Simulation summary

Crystal; Space group; Case; Functional; Remark; Result
conversion of adsorbed [CH3][N]1[Si]2[N]([CH3])[C]12[CH3] into adsorbed cyclo[C(CH3)(NCH3)N(CH3)Si] on Co(0001); -; -; optB88-vdW//rev-vdW-DF2; "the same calculation in rev-vdW-DF2 missed its lab check; further bonds break past the saddle; the top lies below the separated reactants or products"; reaction barrier measured from the adsorbed reactant 0.52 eV
cleavage of one Al–Cl bond in adsorbed Al(N(CH3)2)Cl2 to give adsorbed Al(N(CH3)2)Cl and Cl on Al-terminated Ni2Al3(10-11); -; -; optB88-vdW//rev-vdW-DF2; this method puts whole depositions too far uphill; energy of reaction with all species adsorbed separately 0.10 eV
a-SiO2 with 4.1 surface OH sites per nm²; -; "band of the N-C stretch of CH2 bonded to C and N (mixed with the C-C stretch of CH3 bonded to C; 2 modes per cell) at the reacting site after the step O-H* + Hf(NEtMe)4 → O-Hf(NEtMe)3* + HNEtMe, lateral cell size 1.5 nm²"; r2SCAN+rVV10; "one small patch, and a learned potential made the glass; the product may have lower forms"; "⟨d⟩ of the stretching bonds 1.466 Å; interatomic force constant along the bond axis, from the Cartesian Hessian 17.6 eV/Å²; weight of the assigned motion in the band 32 %"
indium zinc oxide (amorphous, 5 In per 1 Zn); -; "Zn atom (bonded to 4 O; 3.91 Å from the defect) at an O vacancy holding two H (charge +2; as one H on metal and a hydroxyl; the missing O was bonded to 3 In; nearest metals In at 2.0 Å, In at 2.3 Å, In at 2.7 Å, Zn at 2.8 Å and In at 3.5 Å)"; DFT-r2SCAN; "such values missed their lab check; a learned potential made the glass"; "C_Q(⁶⁷Zn) 19.3 MHz; EFG asymmetry parameter η 0.42"
am-InGaZnO4; -; "In atom (with a share of the trapped electrons; neighbours O at 2.04, 2.20, 2.23 and 2.37 Å; nearest metal Zn at 2.94 Å; 2.05 Å from the defect) at an O vacancy holding one H (charge -1; as H on metal; the missing O was bonded to 3 In and 1 Zn; nearest metals In at 1.7 Å, Zn at 1.7 Å, In at 2.1 Å, In at 2.5 Å and Ga at 3.6 Å)"; DFT-r2SCAN; "not checked against measurements; a learned potential made the glass; it may ionize in a larger cell; metals trap two of the electrons, and in HSE06 such forms are almost never as stable as charge +1; without the cell's charged background, about 0.2 eV higher per unit of positive charge; with the core hole its sign may differ"; "In 1s XPS binding energy shift (initial-state approximation) referenced to the mean of all In sites in the defect-free film -0.08 eV; initial-state In 1s core-level shift (CLS) from the same atom's binding energy in the pristine structure -0.06 eV"
diffusion of the pair of substitutional Sb and a vacancy on Si sites in bulk fluorite NiSi2; -; -; DFT-r2SCAN; not checked against measurements; Em 1.58 eV
a 3-atom Sn cluster on bare wurtzite ZnO(10-10); -; unreacted with the surface; DFT-PBEsol; the same calculation in r2SCAN+rVV10 missed its lab check; energy change on going from the flat-lying to the heaped or upright form 1.44 eV
outward diffusion of carbon at the ε-TaN(10-11) surface with N termination; -; carbon at 1.2 atoms/nm², resurfacing from the most favorable site at most 2.15 Å deep to the most favorable surface site; rev-vdW-DF2; "not checked against measurements; a host atom moved far off its site; metastable, as a structure with a displaced host atom lies lower; rough, as the saddle is mainly a motion of other atoms"; "zero-point energy correction to the barrier -0.02 eV; rate prefactor ν at 300 °C 8e+12 s⁻¹"
Ge(110) with a single hydrogen atom chemisorbed on each first-layer germanium atom; -; etch step (*Ge)(*GeH)2GeF + HF(g) → (*GeH)2GeF2 + *GeH (HF breaking the Ge-Ge back bond), periodic slab with a lateral area of 1.36 nm²; HSE06-D3(BJ)//r2SCAN+rVV10 with a ωB97M-V cluster correction; r2SCAN+rVV10 missed its lab check on barriers; "energy barrier from the adsorbed reactants to the transition state 1.95 eV; relative TS energy (separated reactants = 0) 1.57 eV; reverse barrier height 1.59 eV"
O-vacancy defect near the interface between HfO2 and GaAs(110); -; 4.2 Å into amorphous HfO2 from interface 1, the upper GaAs(110) face against HfO2, site bonded to 4 Hf; DFT-r2SCAN; "one site in one model; one charge is only metastable; the glass itself may hold the carrier; a lower electronic state wasn't relaxed; includes a wider rearrangement of the stack; the same calculation in HSE06 missed its lab check"; thermodynamic charge transition level ε(-1/-2) referenced to the GaAs valence band maximum 1.51 eV
InAlP2; P-4m2, No. 115; Y on the Al site, under the most favourable growth conditions for the dopant, Δμ_Y = -3.71 eV and Δμ_Al = -1.45 eV relative to the elemental phases; r2SCAN with HSE06 band edges; not checked against measurements; "formation energy (charge 0, Fermi level at VBM) 1.75 eV; defect formation energy at mid-gap 1.75 eV"
cobalt disilicide (CoSi2); Fm-3m, No. 225; isolated [100] nanowire with a diameter of 0.6 nm, made, 12 atoms per unit cell, composition Co4Si8; DFT-r2SCAN; "partly reconstructed from the ideal cut; magnetic here, unlike the bulk, perhaps spuriously; another spin state competes; another spin state is nearly tied, and may conduct very differently"; lowest signed atom-resolved magnetic moment (positive along the largest moment) -0.45 Bohr magnetons
baddeleyite-type hafnium dioxide; -; Ta on the Hf site complexed with N on the O site, charge +1, spin 1/2, on the O site with 3 Hf at a mean 2.08 Å, about C1 symmetry, nucleus: Ta with 6 O at 1.94 to 2.17 Å and 1 N at 2.02 Å, part of the defect, 2.02 Å from the atom with the most spin; DD-PBE0 on HSE06 geometries; "transition-metal guests' couplings missed their lab check; this charge is never the stable one; the PAW potential made test molecules' isotropic parts too large; the isotropic part lacks core polarization"; Fermi contact term of the ¹⁸¹Ta hyperfine coupling -72.1 MHz
SiHCl3* → SiHCl2* + Cl* step on Mo3Si(110) with Si termination and 8.9 Cl per nm² preadsorbed; -; simulation cell of 1.35 nm² in the surface plane; RPBE//rev-vdW-DF2; "the saddle has no imaginary mode on a rigid slab; the surface itself rearranges; the layer rearranges into a higher form than its reference, and a lower one may exist; DFT didn't follow the whole path; the saddle is mainly another motion than the bond's breaking; it binds differently on the clean surface; the clean surface's value is doubtful"; ETS(covered) − ETS(clean), both relative to the gas phase 4.71 eV
2H-MoSe2 (P63/mmc) substitutionally doped with zirconium to 6.7×10²⁰ cm⁻³ (4.17% of the molybdenum sites); -; bulk layered material, ordered neutral dopants, lattice constants fixed at pristine r2SCAN+rVV10 values, SOC neglected; HSE06 on r2SCAN+rVV10 geometries; "not checked against measurements; its carriers are neither clearly free nor bound"; computed energy gap between the highest occupied and lowest unoccupied bands of the doped cell on the k-point mesh 0.129 eV
4H-silicon carbide; -; Si-site vacancy complexed with As on the Si site, hexagonal and quasi-cubic Si sites, net spin 1 μB at charge -2 and 0 μB at charge -3, metastable configuration at charge -2; HISS; such values missed their lab check; "vertical emission energy for radiative electron capture at charge state -2 0.10 eV; vertical absorption energy for exciting an electron from the defect at charge -3 to the conduction band 1.04 eV; vertical emission energy for radiative hole capture at charge state -3 2.64 eV; vertical photoionization energy for hole emission from charge state -2 3.58 eV"